Simulation summary

Formula	Space group	System	experiment	Theory	Remark	Result
Hf₂Ti₃CN₄	R-3m	-	-	GGA-PBEsol	-	density of states within about 0.4 eV of the Fermi level 0.362 states/eV per atom
CeAsS	P4/nmm	-	-	r²SCAN	-	density of states within about 0.4 eV of the Fermi level 1.280 states/eV per atom; spin polarisation near the Fermi level 81.83 %; largest spin moment on one atom 0.714 μB
MnS	Fm-3m	(001) surface, 14.9 Å film	-	GGA-PBE	not the ground state; doubtful: it includes the strain energy of another functional's geometry	surface energy 0.21 J/m²
TiNb2CN2	I4mm	-	-	GGA-PBE	-	volume 10.6 Å³ per atom
Sc₂GaN₃	Immm	(010) slab, 4.5 Å film	-	GGA-PBEsol	-	surface energy 0.99 J/m²
molybdenum(IV) telluride (MoTe₂)	P2₁/m	-	-	r2SCAN+rVV10	-	density of states within about 0.4 eV of the Fermi level 0.324 states/eV per atom
cotunnite-type tin dichloride	Pnma	Al-for-Sn substitution (Al_Sn), 12.5% Al	undoped SnCl2 (Pnma): band gap 3.9 eV	HSE06@PBE	-	computed widest gap near the Fermi level 1.873 eV; computed gap between filled and empty levels 0.977 eV; net spin moment of the cell 1 μB; largest spin moment on one atom 0.136 μB
Zn2CdHg3Te6	Cm	(010) surface, 13.4 Å film	-	HSE	-	computed band gap 1.62 eV